Computed values

compound  functional  remark  bond dissociation enthalpy at 298 K [kJ/mol]
gas-phase reaction CuF → Cu + F  CCSD(T)//PBE0-D3(BJ)  a large T1 diagnostic; the program warned about an electronic state  408.7